{"formula": "Mo₃Si (trimolybdenum silicide)", "sg": "Pm-3n", "case": "one N atom captured by the Mo monovacancy", "xc": "RPBE on rescaled r2SCAN geometries", "remark": "not checked against measurements", "log₁₀(N_vac/N_host) for a trapped N fraction of 0.5 at T = 100 °C": -22.8, "log₁₀(N_vac/N_host) for a trapped N fraction of 0.5 at T = 400 °C": -12.9, "log₁₀(N_vac/N_host) for a trapped N fraction of 0.5 at T = 800 °C": -8.3}
{"formula": "TiSi₂ (titanium disilicide)", "sg": "Cmcm", "case": "one N atom captured by the Si monovacancy, lowest in energy of the symmetry-distinct Si sites", "xc": "PBEsol on rescaled r2SCAN geometries", "remark": "not checked against measurements", "log₁₀(N_vac/N_host) for a trapped N fraction of 0.5 at T = 100 °C": -8.8, "log₁₀(N_vac/N_host) for a trapped N fraction of 0.5 at T = 400 °C": -5.1, "log₁₀(N_vac/N_host) for a trapped N fraction of 0.5 at T = 800 °C": -3.4}